With r2SCAN meta-GGA, we obtain for La2Pd4AgZn3 [P-4m2] a shear modulus μ of 20.3 GPa, a Young's modulus of 56.9 GPa, a Poisson's ratio σ of 0.40, a volumetric mass density of 8.54 g/cm^3, a bulk modulus B of 97.9 GPa and a universal anisotropy index A^U of 0.28.

Calculations on EuAu<sub>5</sub>Ga [I-4m2] with r2SCAN meta-GGA yield a net spin moment of 1.0 Bohr magnetons per atom.

With r2SCAN meta-GGA, we obtain for EuAl<sub>2</sub>Si<sub>2</sub>O<sub>8</sub> [P-3c1] a Si–O nearest-neighbor distance of 1.59 Å, an Al–O nearest-neighbor distance of 1.70 Å and a Eu–O nearest-neighbor distance of 2.60 Å.

With r2SCAN meta-GGA, we obtain for Ni3Pt5 [Cmmm] a Ni–Pt nearest-neighbor distance of 2.59 Å and a closest Pt–Pt contact distance of 2.68 Å.

With r2SCAN+rVV10, we obtain for C<sub>7</sub>H<sub>13</sub>N<sub>13</sub>O<sub>5</sub> [P-1] a H–O nearest-neighbor distance of 0.97 Å, a H–N nearest-neighbor distance of 1.01 Å, a C–H nearest-neighbor distance of 1.08 Å, a closest N–N contact distance of 1.28 Å, a C–N nearest-neighbor distance of 1.31 Å and an O–N nearest-neighbor distance of 1.34 Å.

With r2SCAN meta-GGA, we obtain for Ca<sub>2</sub>Rh<sub>4</sub>Ge<sub>3</sub>Sb [P-4m2] an interband part of Im ε(ω) at a photon energy of 3 eV of 7.5 and an interband part of Im ε(ω) at a photon energy of 5 eV of 7.0.

With r2SCAN+U, we obtain for La4Ti9Si4O30 [C2/m] (remark: metallic, and in good metals electrons carry most of the heat) a K/μ of 2.17, a longitudinal sound velocity v<sub>L</sub> of 7.22 km s⁻¹, a sound velocity v<sub>T</sub> (shear mode) of 3.86 km s⁻¹, a Debye velocity of 4.31 km s⁻¹, a T<sub>D</sub> of 563 K and an amorphous limit of the lattice thermal conductivity of 1.6 W/(m·K).

Calculations on WMoMn4 [F-43m] with r2SCAN meta-GGA yield a theoretical fundamental gap including spin–orbit effects of 0.00 eV.

With r2SCAN+rVV10, we obtain for K4PoSe [P4/mmm] a K–Se nearest-neighbor distance of 3.37 Å and a K–Po nearest-neighbor distance of 3.53 Å.

With r2SCAN meta-GGA, we obtain for Ti<sub>3</sub>TcRh<sub>2</sub> [P4/mmm] a σ<sub>abs</sub>/V for a small spherical nanoparticle in water at λ = 400–700 nm of 8.7 μm²/μm³ and a σ<sub>abs</sub>/V for a small spherical nanoparticle in water at λ = 700–1350 nm of 4.2 μm²/μm³.

With r2SCAN meta-GGA, we obtain for Heusler Ru<sub>2</sub>HfSn [Fm-3m] a mean Bader basin volume V<sub>Bader</sub> of Ru of 18.5 Å³, a mean Bader basin volume V<sub>Bader</sub> of Hf of 12.4 Å³ and a mean Bader basin volume V<sub>Bader</sub> of Sn of 16.2 Å³.

Calculations on Na2Sc2NpS6 [C2/m] with r2SCAN meta-GGA yield a theoretical min. direct gap of 1.47 eV and a theoretical fundamental gap including spin–orbit effects of 1.32 eV.